DFT results

When orthorhombic TiNb (#59) is calculated with WC, the cell volume per atom is 17.2 Å3/atom. We ran DFT (PBEsol) on tetragonal SnBi$_2$Te$_4$ (#119) (+1% uniaxial deformation along [001]) and found that its strain energy E$_s$ is 0.984 meV/atom and its tension-positive uniaxial stress is 0.928 GPa.